1. amorphous HfO2 with 6.7 OH per nm², N atom (bonded to 3 C; one of 2 alike) of intact adsorbed 1,3-dimethylimidazol-2-ylidene, coverage 0.84 per nm²: r2SCAN ΔSCF on r2SCAN+rVV10 geometries (remark: its lab check passed, but had no case like this; one small patch, and a learned potential made the glass) N 1s binding energy (referenced to the vacuum level of the adsorbate-free surface, calibrated to one measured line) 405.68 eV
2. reaction HBr* → Br* + H* on Si-terminated C54-TiSi₂(111): RPBE//rev-vdW-DF2 (remark: the saddle is mainly another motion than the bond's breaking) activation energy (E_a) relative to the adsorbed reactant state 0.06 eV, E_TS − E(gas-phase reactant) 0.10 eV
3. the reaction CH3N* → CH2N* + H* on Si-terminated tetragonal WSi2(112): harmonic transition-state theory on optB88-vdW//rev-vdW-DF2 (remark: the same calculation in rev-vdW-DF2 missed its lab check on barriers; the surface itself rearranges) log₁₀ of the forward rate constant k_f (s⁻¹) at 200 °C -0.3, log₁₀ of the forward rate constant k_f (s⁻¹) at 300 °C 2.1, log₁₀ of the forward rate constant k_f (s⁻¹) at 400 °C 3.7, log10 of the backward rate constant in site⁻¹ s⁻¹ at 300 °C and unit coverages 1.8
4. gas-phase dissociation MoCl(PMe3)⁺ → MoCl⁺ + PMe3: ωB97M-V//ωB97X-D3(BJ) (remark: not checked against measurements) ΔE_diss(0 K) 3.17 eV
5. clean (0001) surface of ruthenium, full inhibitor layer of thiophene (bound by thiophene → C4H4S*), 1.57 nm² cell, 2.5 molecules per nm²: r2SCAN+rVV10 (remark: a denser layer of further products may form) Φ 3.76 eV
6. the reaction HCO* → CH* + O* on Rh(111) precovered with 7.9 O per nm², 1.01 nm² cell: harmonic transition-state theory on r2SCAN+rVV10//rev-vdW-DF2 (remark: the same calculation in rev-vdW-DF2 missed its lab check on clean surfaces' barriers; the layer rearranges into a higher form than its reference, and a lower one may exist; the search may have missed a lower arrangement of the layer; the slab's lower magnetic state isn't used) log₁₀ of the forward rate constant k_f (s⁻¹) at 200 °C -7.6, log₁₀ of the forward rate constant k_f (s⁻¹) at 300 °C -4.1, log₁₀ of the forward rate constant k_f (s⁻¹) at 400 °C -1.6, log10 of the backward rate constant in site⁻¹ s⁻¹ at 300 °C and unit coverages 0.3
7. diamond cubic Si (Fd-3m), interstitial W, net spin 1 μB at charge +1 and 0 μB at charge 0: HISS mass-weighted atomic displacement between the relaxed +1 and 0 charge states 1.12 amu^½ Å, largest single-atom relaxation between charge states +1 and 0 0.08 Å
8. reaction 5/4 Mo3Si(s) + SiH4(g) → 3/4 Mo5Si3(s) + 2 H2(g): RPBE//rev-vdW-DF2 (remark: not checked against measurements) ΔE_rxn (electronic) -0.76 eV, free energy change of the reaction at 200 °C, 1 bar of each gas -1.28 eV, free energy change of the reaction at 300 °C, 1 bar of each gas -1.38 eV, free energy change of the reaction at 400 °C, 1 bar of each gas -1.49 eV
9. Hf_Ga substitutional defect at the 180° DW on (213̄0) in wz-GaN, an IDB* with a kink every 2½ cells, whose step moves those kinks, charge +1, one defect per 87 Å² of wall: HSE06 on r2SCAN+rVV10 geometries (remark: not checked against measurements) total barrier to moving the same area of domain wall with no defect present 1.137 eV
10. cubic diamond (carbon), substitutional Ru (Ru(C)), net spin 0 μB at charge 0 and 1 μB at charge -1: HSE06 (remark: such barriers missed their lab check, and real ones can be far lower) Marcus barrier height for electron trapping at the defect with charge 0 0.00 eV
11. AlMe2Cl adsorbed on α-quartz SiO2(0001) with 9.7 geminal silanols per nm², coverage 0.70 per nm², intact: rev-vdW-DF2//r2SCAN+rVV10 (remark: the same calculation in r2SCAN+rVV10 missed its lab check) binding energy relative to ½ (Me2AlCl)2 in the gas phase (negative = more stable than the free molecule) -0.50 eV
12. pristine Cu(111) slab, gain peak (mostly the bend of NH bonded to C and two Cu) in the infrared difference spectrum (after less before, reacting groups only, field normal to the surface, 20 cm-1 line width) of the step aniline → NHPh* + H* (aniline dissociates at a bond to H), 0.9 nm² cell: r2SCAN+rVV10 (remark: not checked against measurements; the product may have lower forms) per-cell gain in infrared absorption intensity, given as that of one equally tall line 3.9 km/mol